Calculated properties

DFT (PBEsol) predicts that Cd4SnSiO8 [F-43m] has a compression modulus of 149 GPa.
r2SCAN meta-GGA predicts that RuPdSi2 [P4/mmm] has an a-axis length of 2.918 Å, a cell length c of 6.188 Å, a mass density of 8.306 g cm⁻³ and a mean nearest-neighbor separation of 2.555 Å.
PET-OMAD-S (machine-learned potential) predicts that monoclinic Sr<sub>2</sub>PtTeO<sub>6</sub> [#12] (remark: without LO-TO splitting) has an ω<sub>max</sub>(Γ) of 674 1/cm.
DFT (PBEsol) gives SnSi6C [P3m1] (remark: without LO-TO splitting) an ω<sub>max</sub>(Γ) of 580 1/cm.